With r²SCAN, we obtain for an O atom (bonded to 2 In and 1 Zn; 3.00 Å from the defect) at an O vacancy holding one H (charge -1; as H on metal; the missing O was bonded to 2 In and 1 Ga; nearest metals Ga at 1.7 Å, In at 1.9 Å, Ga at 3.3 Å, Zn at 3.6 Å and In at 3.7 Å) in low-density amorphous InGaZnO4 (4.75 g/cm³) (remark: not checked against measurements; a learned potential made the glass; it may ionize in a larger cell; metals trap two of the electrons, and in HSE06 such forms are almost never as stable as charge +1; without the cell's charged background, about 0.2 eV higher per unit of positive charge; with the core hole its sign may differ) an initial-state chemical shift of the O 1s binding energy from its mean in the defect-free film of 0.30 eV and an O 1s binding energy shift without final-state effects, relative to the same atom in the absence of the defect of -0.03 eV.